LDA run on RuCuO3 (space group Pmmm, orthorhombic) finished: DOS within ~0.2 eV of E_F = 0.620 states/eV per atom
r2SCAN run on Ca2IrZnC (space group P4/mmm) finished: DOS within ~0.2 eV of E_F = 0.424 states/eV per atom
PBEsol run on YCoIn5 (space group P4/mmm, tetragonal) finished: DOS within ~0.2 eV of E_F = 0.352 states/eV per atom
TM run on Hf2S2SeTe (space group P3m1, trigonal) finished: DOS within ~0.2 eV of E_F = 0.210 states/eV per atom
PBEsol run on Sc2Mn2CoNi3 (space group Fmmm) (remark: doubtful: it relaxed to a cell whose proportions differ from the given one's by over 8%) finished: DOS within ~0.2 eV of E_F = 0.569 states/eV per atom, spin polarization near E_F = -48.75 %, Voigt–Reuss–Hill shear modulus = 55.14 GPa, modulus of elasticity (Hill average) = 146.7 GPa, maximum local spin moment = 3.400 μ_B, Hill-averaged Poisson ratio = 0.330
HSE06 run on BaPdSb (space group P-6m2), on the lattice of BaPdAs finished: DOS within ~0.2 eV of E_F = 0.364 states/eV per atom, average electron speed at the Fermi level = 7.268 10⁵ m/s
vdW-DF-cx run on YRe2Ga2C (space group P4/mmm, tetragonal) finished: DOS within ~0.2 eV of E_F = 0.446 states/eV per atom
r2SCAN run on La4Sc (space group R-3m, rhombohedral), at 1.5 GPa finished: DOS within ~0.2 eV of E_F = 1.470 states/eV per atom